{"formula": "Na3Cr4O8", "sg": "Pmmn", "xc": "PBE+U", "ΔHf [eV per atom]": -2.21}